- ordered Ag2Zn0.5Cd0.5SiS2Se2 (P1, triclinic): r2SCAN hole mass (harmonic mean over directions) 0.961 m_e, energy of mixing from Ag2ZnSiS2Se2 and Ag2CdSiS2Se2 in the C2 structure 4.493 meV/atom
- Ge2SnF8 (C2/m): r2SCAN+rVV10+SOC hole mass (harmonic mean over directions) 1.937 m_e